Compound & Functional & Remark & Result \\
\hline
rhombohedral CuAlO2(01-12) on a hexagonal MoSe2(0001) substrate & r²SCAN+rVV10 & - & work per unit area to separate the interface into two free surfaces 0.469 J/m²; closest atomic contact across the interface 3.04 Å; interface dipole 0.00590 eV \\
pyrite-type PdAs2(111) on an anti-ThCr2Si2-type La2BiO2(101) substrate & r²SCAN+rVV10 & - & work per unit area to separate the interface into two free surfaces 1.43 J/m²; closest atomic contact across the interface 2.18 Å; work function of PdAs2 minus that of La2BiO2 2.58 eV \\
trigonal SrZn2P2(10-11) on a cubic BaSnO3(100) substrate & r²SCAN+rVV10 & - & work per unit area to separate the interface into two free surfaces 1.73 J/m²; closest atomic contact across the interface 2.20 Å; interface dipole -0.0587 eV \\
P63mc GaN(10-10) on R-3c AlF3(01-12) & r²SCAN+rVV10 & - & work per unit area to separate the interface into two free surfaces 0.990 J/m²; closest atomic contact across the interface 1.89 Å; interface dipole -1.80 eV \\
tetragonal Ta2Ni(110) on a fcc Cu(100) substrate, lattice match 3 & r²SCAN+rVV10 & - & work per unit area to separate the interface into two free surfaces 4.32 J/m²; closest atomic contact across the interface 2.52 Å; work function of Ta2Ni minus that of Cu -0.658 eV \\
Au(001)/Ti-terminated Ti2SC(0001) (211 MAX structure) & r²SCAN+rVV10 & - & reversible work per unit area to separate the interface into two free surfaces 4.30 J/m²; W_ad (capped at 2γ_metal) 2.79 J/m²; wetting angle θ 0 deg; film–substrate separation 2.17 Å \\
cubic KCl(100) on a monoclinic TaON(100) substrate & r²SCAN+rVV10 & - & work per unit area to separate the interface into two free surfaces 0.374 J/m²; closest atomic contact across the interface 2.57 Å; interface dipole -1.19 eV \\
tetragonal ZnSiAs2(100) on a tetragonal CuInSe2(103) substrate & r²SCAN+rVV10 & - & work per unit area to separate the interface into two free surfaces 0.840 J/m²; closest atomic contact across the interface 2.29 Å; interface dipole -0.631 eV \\
cubic ThN(100) on an orthorhombic LaBO3(101) substrate & r²SCAN+rVV10 & this method failed a lab check: work of separation & work per unit area to separate the interface into two free surfaces 1.21 J/m² \\
Pc Ag2ZnSiO4(010) on Pnnm RuSb2(010) & r²SCAN+rVV10 & - & work per unit area to separate the interface into two free surfaces 0.884 J/m²; closest atomic contact across the interface 2.02 Å; interface dipole 0.188 eV \\
body-centered cubic Na(100) on a tetragonal ZrH2(101) substrate & r²SCAN+rVV10 & - & work per unit area to separate the interface into two free surfaces 0.735 J/m²; closest atomic contact across the interface 2.26 Å; work function of Na minus that of ZrH2 -1.12 eV \\
3C-Ag(100) on a rhombohedral ScAlCO(10-11) substrate & r²SCAN+rVV10 & this method failed a lab check: work of separation & work per unit area to separate the interface into two free surfaces 1.50 J/m² \\
Pnma ThSe2(001) on P3121 BeF2(10-10) & r²SCAN+rVV10 & - & work per unit area to separate the interface into two free surfaces 0.936 J/m²; closest atomic contact across the interface 2.27 Å; interface dipole -1.31 eV \\
cubic MgAg(100) on a fcc Cu(100) substrate, lattice match 3 & r²SCAN+rVV10 & - & work per unit area to separate the interface into two free surfaces 2.41 J/m²; closest atomic contact across the interface 2.44 Å; work function of MgAg minus that of Cu -0.504 eV \\
tetragonal Ba4Sb2O(101) on a monoclinic Al2Ge2O7(11-1) substrate & r²SCAN+rVV10 & - & work per unit area to separate the interface into two free surfaces 1.13 J/m²; closest atomic contact across the interface 1.76 Å; interface dipole -2.63 eV \\
rhombohedral ScAlCO(01-12) on a tetragonal Ba2HfS4(001) substrate & r²SCAN+rVV10 & - & work per unit area to separate the interface into two free surfaces 0.705 J/m²; closest atomic contact across the interface 2.34 Å; interface dipole 0.706 eV \\
rhombohedral double perovskite Ba2BiSbO6(10-11) on an orthorhombic AlGaN2(010) [wurtzite (10-10)] substrate & r²SCAN+rVV10 & - & work per unit area to separate the interface into two free surfaces 1.48 J/m²; closest atomic contact across the interface 1.90 Å; interface dipole -2.18 eV \\
tetragonal YB4(100) on a cubic TiN(100) substrate & r²SCAN+rVV10 & - & work per unit area to separate the interface into two free surfaces 1.42 J/m²; closest atomic contact across the interface 2.26 Å; work function of YB4 minus that of TiN 0.887 eV \\
P-3m1 Mg3Nb6O11(01-12) on P63/mmc MoSe2(0001), fit 2 & r²SCAN+rVV10 & - & work per unit area to separate the interface into two free surfaces 0.655 J/m²; closest atomic contact across the interface 2.66 Å; interface dipole -1.09 eV \\
R-3m Bi4Se3(0001) on P21/c Mg3P2O8(011) & r²SCAN+rVV10 & this method failed a lab check: work of separation & work per unit area to separate the interface into two free surfaces 0.214 J/m² \\
hexagonal ScB2(10-11) on a monoclinic Sr2B2O5(001) substrate & r²SCAN+rVV10 & this method failed a lab check: work of separation & work per unit area to separate the interface into two free surfaces 0.942 J/m² \\
cubic TiN(100) on a tetragonal Ca4As2O(001) substrate & r²SCAN+rVV10 & this method failed a lab check: work of separation & work per unit area to separate the interface into two free surfaces 0.832 J/m² \\
rhombohedral AgScO2(0001) on a tetragonal CuGaSe2(101) substrate & r²SCAN+rVV10 & - & work per unit area to separate the interface into two free surfaces 1.44 J/m²; closest atomic contact across the interface 1.81 Å; interface dipole -1.42 eV \\
D019 Ti3Al(0001) on a tetragonal Mo2N(001) substrate & r²SCAN+rVV10 & - & work per unit area to separate the interface into two free surfaces 4.08 J/m²; closest atomic contact across the interface 2.06 Å; work function of Ti3Al minus that of Mo2N 0.448 eV \\